Computed values

Compound & Symmetry & Case & Theory & Remark & Conduction-band effective mass [m₀] \\
\hline
CoI3 & C2/m, No. 12 & [010] axis strained uniaxially by -1.6% & LDA & doubtful & 0.96 \\
cubic Ba2BiTaO6 & - & at 2.5 GPa & MVS & - & 0.91 \\
C10H2F4O2Se & P-1, No. 2 & - & rVV10 & - & 1.07 \\
α-magnesium sesquicarbide & - & - & r²SCAN+rVV10 & - & 0.46 \\
F (fluorine) & R-3m, No. 166 & at 4 GPa & vdW-DF2 & - & 1.17 \\
MgZn4SSe4 & I-4m2, No. 119 & in the unit cell of CdZn4SSe4 & r2SCAN & - & 0.15 \\
C4H7I2NS2 & Cc, No. 9 & at 2.5 GPa & PBEsol+D3 & doubtful & 2.83 \\
elpasolite cesium sodium scandium chloride & - & -2% isotropic strain within the (001) plane & mBEEF & doubtful: the result may have an error that comes from the set-up or the analysis & 3.74 \\